Calculated properties

compound & method & ΔH_298K for the reaction [eV] \\
\hline
reaction of WCl6 gas with 3 HCOOH gas to form solid tungsten, 3 CO2(g) and 6 HCl(g) & CCSD(T) with measured sublimation enthalpies & -0.57 \\